At the r2SCAN+rVV10 level, perovskite KNbO3 ((001) film at +2% biaxial strain, space group Amm2) (remark: not checked against measurements) shows a mean bond length of K of 2.843 Å, a shortest bond of K of 2.727 Å, an effective coordination number of K of 11.7, a largest displacement of K from its ideal site of 0.14 Å, a mean bond length of Nb of 1.955 Å and a shortest bond of Nb of 1.869 Å. According to r2SCAN+rVV10, the perovskite phase of KTaO3 (stress-free, space group Pm-3m) (remark: not checked against measurements) has a mean bond length of K of 2.816 Å, a shortest bond of K of 2.816 Å, an effective coordination number of K of 12.0, a largest displacement of K from its ideal site of 0.00 Å, a mean bond length of Ta of 1.991 Å and a shortest bond of Ta of 1.991 Å.